At the r2SCAN+rVV10 level, a free-standing (101) film of 4 cation layers cut from anatase (I41/amd) TiO2 (2×1 cell, with 4 H2O taken up on each face per 39 Å² cell) (remark: not checked against measurements; these methods wrongly put other TiO2 phases below rutile) shows an energy above the bulk rutile polymorph (P42/mnm) plus free H2O at 0 K of -224.5 meV per cation and a relative energy of the corresponding bulk phase (bulk rutile, P42/mnm, taken as zero) of -4.3 meV per cation.